{"compound": "alpha-SnO", "space_group": "P4/nmm, tetragonal", "system": "ultrathin sheet, 2 layers", "method": "optB88-vdW", "ionization energy [eV]": 4.73, "experiment": "SnO (P4/nmm): ionisation energy 4.65 eV (film, p-type, measured in air, photoelectron spectroscopy in air)"}
{"compound": "intermetallic WMo5 (100) surface", "space_group": "P2/m, monoclinic", "system": "8.1 Å film", "method": "LDA", "D(E) averaged from about 0.2 eV below to about 0.2 eV above E_F [states/eV per atom]": 0.760}
{"compound": "Al4SbAs3", "space_group": "P-43m, cubic", "method": "GGA-PBEsol", "direction-averaged hole mass m_h (harmonic mean) [mₑ]": 0.196, "Hill-averaged shear modulus G_H [GPa]": 36.03, "isotropic Young's modulus in the Voigt–Reuss–Hill (VRH) scheme [GPa]": 91.56, "Γ-point frequency of the computational cell's topmost phonon branch [cm-1]": 382.0, "energy relative to the composition-weighted average of AlSb and AlAs in their F-43m forms [meV/atom]": 27.39}
{"compound": "intermetallic Li2AgPd", "space_group": "Fm-3m, cubic", "method": "PW91", "D(E) averaged from about 0.2 eV below to about 0.2 eV above E_F [states/eV per atom]": 0.223, "⟨v_F⟩ [10⁵ m/s]": 9.369}